r2SCAN run on HfTiSi in P6̄2m, (101̄0) surface plane, slab thickness = 6.0 Å finished: density of states within about 0.2 eV of the Fermi level = 1.303 states/eV per atom
PBEsol run on Y2Mo2Ge2C in C2/m, (100) surface, 13.7 Å film finished: density of states within about 0.2 eV of the Fermi level = 0.473 states/eV per atom
r²SCAN+SOC run on LaRhGa in P6₃/mmc, (112̄0) surface plane, slab thickness = 8.7 Å finished: density of states within about 0.2 eV of the Fermi level = 0.699 states/eV per atom
HSE06 run on CuIn₂Sb₂ in P2₁/c, (001) surface plane, slab thickness = 5.6 Å (remark: doubtful) finished: density of states within about 0.2 eV of the Fermi level = 0.207 states/eV per atom
r2SCAN run on HfZr₂Ti₂N₅ in I4mm, (110) surface plane, slab thickness = 4.4 Å finished: density of states within about 0.2 eV of the Fermi level = 0.511 states/eV per atom
PBEsol run on PdAg₃ in P6₃/mmc finished: density of states within about 0.2 eV of the Fermi level = 0.294 states/eV per atom
HSE06 run on CaZn₄Al₂ in I4/mmm, (101) surface plane, slab thickness = 12.3 Å (remark: doubtful) finished: density of states within about 0.2 eV of the Fermi level = 0.373 states/eV per atom
MGGAC run on SrNi2Sb2 in P4/nmm, (100) surface, 8.9 Å film finished: density of states within about 0.2 eV of the Fermi level = 0.589 states/eV per atom
PBEsol run on RhPd in P3̄m1, (0001) surface plane, slab thickness = 8.9 Å finished: density of states within about 0.2 eV of the Fermi level = 1.665 states/eV per atom
LDA run on Ba₂Mg₂ScBi₄ in C2/m, (001) surface plane, slab thickness = 14.4 Å finished: density of states within about 0.2 eV of the Fermi level = 0.183 states/eV per atom
HSE06 run on Ba₂PtGa in R3m finished: density of states within about 0.2 eV of the Fermi level = 0.909 states/eV per atom
r2SCAN run on Y3Te2S2 in C2/m finished: density of states within about 0.2 eV of the Fermi level = 0.258 states/eV per atom
PBEsol+SOC run on Mn₃Sb, (111)-oriented film, roughly 9 Å in thickness, outermost Mn sites occupied by Fe finished: density of states within about 0.2 eV of the Fermi level = 0.729 states/eV per atom, largest spin moment on one atom = 2.300 μB, largest orbital moment on one atom, in size = 0.068 μB
HISS+SOC run on LaIrAl₃, (100)-oriented film, roughly 9 Å in thickness, outermost Al sites occupied by In (remark: doubtful) finished: density of states within about 0.2 eV of the Fermi level = 0.516 states/eV per atom
r2SCAN run on MnGeS₄ in C2/m, 2D sheet, 2L finished: density of states within about 0.2 eV of the Fermi level = 0.146 states/eV per atom, spin polarisation near the Fermi level = 32.93 %, largest spin moment on one atom = 3.120 μB
r²SCAN+D3(BJ) run on TaSiTe in P4/nmm, 2D sheet, 2L finished: density of states within about 0.2 eV of the Fermi level = 0.393 states/eV per atom
HSE06 run on LaRuGe3 in I4mm, (100) surface, 6.6 Å film finished: density of states within about 0.2 eV of the Fermi level = 0.352 states/eV per atom
r2SCAN run on Ta2NbGe2 in P4/mbm finished: density of states within about 0.2 eV of the Fermi level = 0.513 states/eV per atom
LDA run on CoCuAl₂ in Fm3̄m, (110) surface plane, slab thickness = 10.2 Å finished: density of states within about 0.2 eV of the Fermi level = 0.608 states/eV per atom
PBEsol+D3(BJ) run on SrCa₂Zn₂ in Cmmm, (100) surface plane, slab thickness = 4.4 Å finished: density of states within about 0.2 eV of the Fermi level = 0.913 states/eV per atom
r2SCAN run on LaCo2 in P6/mmm, (11-20) surface, 7.8 Å film finished: density of states within about 0.2 eV of the Fermi level = 0.700 states/eV per atom, spin polarisation near the Fermi level = -25.72 %, largest spin moment on one atom = 1.719 μB
r²SCAN+SOC run on Sc₅Bi₄Se in I4/mmm finished: density of states within about 0.2 eV of the Fermi level = 0.312 states/eV per atom
r²SCAN+rVV10 run on HfTa2Mn3 in P4/mmm finished: density of states within about 0.2 eV of the Fermi level = 0.537 states/eV per atom, spin polarisation near the Fermi level = -48.45 %, largest spin moment on one atom = 0.286 μB
HSE06 run on Sc2Pt2In in P4/mbm (remark: doubtful) finished: density of states within about 0.2 eV of the Fermi level = 0.430 states/eV per atom